{"compound": "LuNi4As2", "space_group": "P42/mnm", "system": "r2SCAN structure", "method": "LAK", "product ρλ of resistivity and mean free path (constant mean free path, along a) [×10⁻¹⁶ Ω m²]": 22.5, "product ρλ of resistivity and mean free path (constant mean free path, along c) [×10⁻¹⁶ Ω m²]": 11.4, "product ρλ of resistivity and mean free path (constant mean free path, from the conductivity's mean over directions) [×10⁻¹⁶ Ω m²]": 17.0}
{"compound": "the gas-phase reaction Zr(N(CH3)2)3Cp → Zr(CH3NCH2)(N(CH3)2)Cp + HN(CH3)2", "method": "optB88-vdW//PBE0-D3(BJ)", "remark": "the same calculation in ωB97M-V missed its lab check on main-group barriers; the saddle lies below the separated products", "activation enthalpy at 298 K (one step) [kJ/mol]": 117.3}
{"compound": "a-In–Ga–Zn–O with cation ratio In:Ga:Zn = 10:1:1", "system": "In atom (bonded to 5 O; 2.72 Å from the defect) at interstitial H (charge -1; as a hydroxyl; nearest metals In at 2.6 Å, Ga at 2.7 Å, In at 2.7 Å, In at 2.7 Å and In at 2.8 Å)", "method": "DFT (r2SCAN)", "remark": "not checked against measurements; a learned potential made the glass; it may ionize in a larger cell; metals trap two of the electrons, and in HSE06 such forms are almost never as stable as charge +1; without the cell's charged background, about 0.2 eV higher per unit of positive charge; with the core hole its sign may differ", "initial-state In 1s binding-energy shift (relative to its element's mean in the defect-free film) [eV]": -0.10, "initial-state In 1s binding-energy shift (relative to the same atom without the defect) [eV]": 0.08}
{"compound": "reaction 3 Rh(C2H4)2Cp(g) + 8 SiH2I2(g) → Rh3Si4(s) + 3 CpH(g) + 4 SiI4(g) + 6 C2H4(g) + 13/2 H2(g)", "method": "r²SCAN+rVV10//rev-vdW-DF2", "remark": "this method missed its lab check, putting depositions too far uphill", "electronic reaction energy [eV]": -4.24, "reaction free energy with each gas at 1 bar (200 °C) [eV]": -9.31, "reaction free energy with each gas at 1 bar (300 °C) [eV]": -10.30, "reaction free energy with each gas at 1 bar (400 °C) [eV]": -11.27}
{"compound": "the aqueous equilibrium [TiF4(H2O)2] + F⁻ ⇌ [TiF5(H2O)]⁻ + H2O", "method": "ωB97M-V/SMD//B3LYP-D4 with no outer waters", "remark": "this method missed its lab check; the method's mean absolute error on like measurements is 8.1 log units", "log10 of the binding constant at 25 °C": 19.1, "standard Gibbs energy of reaction at 25 °C [kJ/mol]": -108.8}
{"compound": "a-In–Ga–Zn–O with cation ratio In:Ga:Zn = 2:2:1", "system": "O atom (bonded to 1 In, 1 Ga and 1 Zn at 1.80 to 2.13 Å), undefected host, quenched structure no. 6", "method": "HSE06 on r²SCAN geometries", "remark": "such values missed their lab check; a learned potential made the glass", "quadrupole coupling C_Q of ¹⁷O [MHz]": 5.30}
{"compound": "sinoite (Si₂N₂O)", "system": "N–vacancy complex (N_O–V_O), charge -1, atom: N with 2 Si at 1.62 Å, part of the defect", "method": "DFT (r2SCAN)", "Bader charge of N (ground state) [e]": -2.22, "change in the Bader charge of N (from the perfect crystal) [e]": 0.09}
{"compound": "L12 AlZr₃", "method": "RPBE", "remark": "not checked against measurements", "electron-phonon coupling constant λ": 0.395, "transport electron-phonon coupling constant λ_tr": 0.388, "logarithmic average phonon energy ω_log [meV]": 16.3}
{"compound": "zinc blende GaN with Sc on 4.17% of the cation sites", "system": "stress-free, one quasi-random Ga46Sc2N48 cell", "method": "HSE06 on r²SCAN+rVV10 geometries", "remark": "not checked against measurements", "energy relative to the wurtzite phase [meV per formula unit]": 23.4}
{"compound": "β-Si₃N₄(0001) with 6.0 × 10¹⁴ cm⁻² OH and 6.0 × 10¹⁴ cm⁻² NH", "system": "H2 adsorbed on a full inhibitor layer of bis(dimethylamino)dimethylsilane (bound by SiMe2(NMe2)2 + H* → SiC4H12N* + C2H7N; 2.0 per nm²), 1.50 nm² surface unit cell, gas-phase pressure of 10 Pa", "method": "transition-state theory on HSE06-D3(BJ)//r²SCAN+rVV10", "remark": "r2SCAN+rVV10 missed its lab check on layers' densities and losses; the slab has a lower form", "log10 of the equilibrium fractional coverage by the intact molecule, ignoring reactions (250 °C)": -6.1}
{"compound": "Si₀.₅Ge₀.₅(100)-(2×1), with one F on each dimer atom", "system": "etch step (*Ge)2(*SiF)GeF + H(g) → (*Ge)2GeHF + *SiF• (H• breaking the Ge-Si dimer bond, from the Ge side), 1.22 nm² surface cell", "method": "HSE06-D3(BJ)//r²SCAN+rVV10 with a ωB97M-V cluster correction", "remark": "not checked against measurements; one random arrangement of the alloy", "reaction energy (from the separated reactants to the product) [eV]": -1.29}
{"compound": "the third intermediate in the aqueous cleavage of the Ti-O bond of Ti(OH)3-OTi(OH)3 (a cluster model of TiO2) by two HF", "system": "3 further explicit waters, etchant at 1 mol/L, its parts already together, a path on which the metal first binds the new group; at this point: with the bond whole and a new group other than water on the metal", "method": "ωB97M-V/SMD//B3LYP-D4", "Ti-O Wiberg bond order (bond to the leaving group)": 1.07, "intrinsic atomic orbital charge on the central Ti [e]": 1.60, "intrinsic atomic orbital charge on the leaving O [e]": -0.74}